DFT results

[optB88-vdW] PtIn2 (Fm-3m, no. 225), Ru at the Pt position, 1-in-8 replacement: mean density of states in a window of roughly ±0.4 eV centred on E_F = 0.430 states/eV per atom